We ran r²SCAN+U shifted to the HSE06 gap on Co2 Mn1 O24 P6 V3 (P1) and found that its long-wavelength index of refraction is 1.95, its ion-clamped dielectric constant is 3.81, its refractive index at a wavelength of 589 nm is 1.71, its long-wavelength refractive-index anisotropy is 0.117, its birefringence at 589 nm is 0.233 and its direct absorption onset at α = 1 μm⁻¹ is 1.62 eV. We ran r²SCAN on YRhZn2 (Cmcm) and found that its mean Bader basin volume V$_{Bader}$ of Y is 15.5 Å^3, its mean Bader basin volume V$_{Bader}$ of Rh is 22.0 Å^3 and its mean Bader basin volume V$_{Bader}$ of Zn is 16.8 Å^3. When Li3FeRhO5 (P-1) is calculated with r²SCAN+U, the formation enthalpy is -1.76 eV atom⁻¹. We ran r²SCAN on intermetallic Ag$_5$Zn (Cm) and found that its formation enthalpy is -0.01 eV atom⁻¹. When BaAgP (barium silver phosphide) (I4$_1$md) is calculated with r²SCAN+rVV10, the barium 5p occupation number per atom is 6.0, the occupied Ba 5p band center relative to the valence band maximum is -13.30 eV, the silver 4d occupation number per atom is 9.8, the occupied Ag 4d band center relative to the valence band maximum is -4.87 eV, the phosphorus 3p occupation number per atom is 4.6 and the occupied P 3p band center relative to the valence band maximum is -1.94 eV. When K$_3$Cu$_2$PdBr$_9$ (potassium copper palladium bromide) (P-3m1) is calculated with r²SCAN+rVV10, the formation enthalpy is -1.03 eV atom⁻¹. We ran r²SCAN on TiWMoCr (F-43m) and found that its average QTAIM charge of Ti is 1.22 e, its average QTAIM charge of W is -0.70 e, its average QTAIM charge of Mo is -0.57 e and its average QTAIM charge of Cr is 0.05 e. When Ba$_2$ScSnTe$_5$ (barium scandium tin telluride) (Cmc2$_1$) is calculated with r²SCAN+rVV10, the theoretical E$_g$ is 0.00 eV. We ran r²SCAN+rVV10 on Cl2 F2 K2 Pb1 (I4/mmm) and found that its mean atomic volume is 25.9 Å3/atom. We ran r²SCAN on BaMg11Al (C2/m) and found that its interband ε$_2$ at 0.5 eV is 120, its interband ε$_2$ at 0.75 eV is 81, its interband ε$_2$ at 1 eV is 62, its interband ε$_2$ at 1.25 eV is 54, its interband ε$_2$ at 1.5 eV is 39 and its interband ε$_2$ at 2 eV is 17. When Ba1 Eu1 O2 Se2 Zn2 (P3m1) is calculated with r²SCAN, the barium 5p occupation number per atom is 5.8, the normalized first moment of the occupied Ba 5p projected density of states about E$_F$ is -14.05 eV, the europium 5d occupation number per atom is 1.0, the normalized first moment of the occupied Eu 5d projected density of states about E$_F$ is -5.10 eV, the europium 4f occupation number per atom is 6.9 and the normalized first moment of the occupied Eu 4f projected density of states about E$_F$ is -0.23 eV. When Fe3Al2Si (P63/mmc) is calculated with r²SCAN, the Fe 3d partial density of states at the Fermi level per eV per Fe atom is 0.56, the Al 3p partial density of states at the Fermi level per eV per Al atom is 0.11 and the Si 3p partial density of states at the Fermi level per eV per Si atom is 0.15. When ZrTi$_2$S (zirconium titanium sulfide) (Pnma) is calculated with r²SCAN, the average QTAIM charge of Zr is 0.79 e, the average QTAIM charge of Ti is 0.54 e and the average QTAIM charge of S is -1.86 e. We ran r²SCAN on AlTaO$_4$ (aluminum tantalum oxide) (Cmmm) and found that its bulk/shear modulus ratio is 1.78, its P-wave velocity V$_P$ is 7.55 km/s, its transverse sound velocity is 4.28 km/s, its Debye sound velocity v$_D$ is 4.76 km/s, its Debye temperature θ$_D$ is 651 K and its κ$_L$,min is 1.9 W/mK. We ran r²SCAN on YbCr2Si2 (I4/mmm) and found that its mean Bader basin volume V$_{Bader}$ of Yb is 15.4 Å^3, its mean Bader basin volume V$_{Bader}$ of Cr is 13.6 Å^3 and its mean Bader basin volume V$_{Bader}$ of Si is 21.1 Å^3. We ran r²SCAN on intermetallic Au$_2$PbBi (Amm2) and found that its d$_{NN}$(Au–Au) is 2.91 Å, its minimum gold–bismuth bond distance d$_{min}$ is 2.93 Å and its minimum gold–lead bond distance d$_{min}$ is 2.93 Å. We ran r²SCAN on Mg5Ag4Al (P4/mmm) and found that its plasma energy ħω_p is 7.24 eV, its √⟨v_F²⟩ is 11.4 ×10⁵ m/s, its ρ·λ is 11.2 ×10⁻¹⁶ Ω m², its ħω_p,min is 7.04 eV, its ħω_p (max) is 7.34 eV and its resistivity scaling figure of merit ρλ for the best axis is 10.8 ×10⁻¹⁶ Ω m². When Ca$_2$ScIrO$_6$ (calcium scandium iridium oxide) (C2/m) is calculated with r²SCAN, the Ca 3d partial density of states at the Fermi level per eV per Ca atom is 0.034, the Sc 3d partial density of states at the Fermi level per eV per Sc atom is 0.077, the Ir 5d partial density of states at the Fermi level per eV per Ir atom is 1.52 and the O 2p partial density of states at the Fermi level per eV per O atom is 0.17. When Ag$_2$SnF$_7$ (silver tin fluoride) (C2/c) is calculated with r²SCAN shifted to the HSE06 gap, the direct absorption onset at α = 10 μm⁻¹ is 0.85 eV and the photovoltaic efficiency limit of a 0.5 μm film from direct optical transitions is 19.8 %. When C$_{16}$H$_{13}$BN$_2$ (P2$_1$) is calculated with r²SCAN+rVV10, the formation enthalpy is -0.08 eV atom⁻¹. When Gd1 Li1 P2 S6 (P-1) is calculated with HSE, the theoretical direct band gap is 3.26 eV. We ran r²SCAN on SrCaAgZn (Amm2) and found that its spectral width of the hyperbolic regime is 0.00 eV and its avg. Im ε$_{inter}$ for λ from 800 to 2500 nm is 33. When Rb$_2$HgO (rubidium mercury oxide) (Cm) is calculated with r²SCAN+rVV10 shifted to the HSE06 gap, the long-wavelength index of refraction is 2.15, the ion-clamped dielectric constant is 4.63, the refractive index at a wavelength of 589 nm is 2.10, the long-wavelength refractive-index anisotropy is 0.251, the birefringence at 589 nm is 1.114 and the direct absorption onset at α = 1 μm⁻¹ is 1.78 eV. When C$_6$H$_{18}$I$_6$N$_2$Pb (P2$_1$/c) is calculated with r²SCAN+SOC, the energy separation of the spin-split valence bands is 0.00 meV, the linear-in-k valence-band spin-splitting parameter is 0.00 eV Å, the conduction-electron spin splitting is 0.00 meV and the CB spin-splitting coefficient α is 0.00 eV Å. We ran r²SCAN on Cr$_3$SnS$_8$ (chromium tin sulfide) (R-3m) and found that its shear modulus G is 22.6 GPa, its Young's modulus is 57.9 GPa, its Poisson's coefficient ν is 0.28, its density is 3.69 g/cm³, its bulk modulus B is 43.6 GPa and its universal elastic anisotropy index is 0.27. We ran r²SCAN+U on Ra$_2$YMoO$_6$ (radium yttrium molybdenum oxide) (Immm) and found that its mean atomic volume is 15.3 Å3/atom. We ran r²SCAN on intermetallic FePtAl$_2$ (Fm-3m) and found that its shear modulus G is 87.4 GPa, its Young's modulus is 221 GPa, its Poisson's coefficient ν is 0.26, its density is 9.59 g/cm³, its bulk modulus B is 156 GPa and its universal elastic anisotropy index is 0.53. When Y3Pd2Sn3 (P-62m) is calculated with r²SCAN, the interband ε$_2$ at 3 eV is 14 and the interband ε$_2$ at 5 eV is 6.5. When intermetallic SrAg$_2$ (Imma) is calculated with r²SCAN, the stiffness matrix element C$_{11}$ is 80.9 GPa, the stiffness matrix element C$_{12}$ is 26.0 GPa, the stiffness matrix element C$_{13}$ is 48.6 GPa, the stiffness matrix element C$_{22}$ is 63.9 GPa, the stiffness matrix element C$_{23}$ is 28.2 GPa and the stiffness matrix element C$_{33}$ is 76.8 GPa. We ran r²SCAN on C2 Ga1 Si1 Ti4 (P-6m2) and found that its shear modulus G is 125 GPa, its Young's modulus is 298 GPa, its Poisson's coefficient ν is 0.19, its density is 4.92 g/cm³, its bulk modulus B is 162 GPa and its universal elastic anisotropy index is 0.01. When LiLaS$_2$ (lithium lanthanum sulfide) (P2$_1$/c) is calculated with r²SCAN shifted to the HSE06 gap, the 589 nm refractive index for polarization 31° off the c-axis is 2.47, the n$_b$(589 nm) is 2.50 and the refractive index at 589 nm for light polarized at 43° to a is 2.51. We ran r²SCAN on intermetallic Sr$_3$Ru$_4$Ga$_4$ (I-43m) and found that its 400–700 nm absorption cross section per volume of a sphere in water in the small-particle limit is 24 μm²/μm³ and its 700–1350 nm absorption cross section per volume of a sphere in water in the small-particle limit is 4.6 μm²/μm³.